trigonal CsSiC3 (P-3m1), single oxygen impurity atom / DFT-r2SCAN / heat of solution of O on C's site: 2.42 eV / heat of solution of O on C's site at saturation: 7.22 eV / change of volume by one atom of O on C's site: -6.3 Å³
hexagonal YHf2B6(20-21) surface (P6/mmm) / DFT-r2SCAN / work function: 3.43 eV
hexagonal Re4CN (P-6m2) / DFT-r2SCAN / energy of formation: -0.07 eV per atom
hexagonal MnMoN2 (P6_3/mmc) / DFT-r2SCAN / net moment: 0.00 μB per atom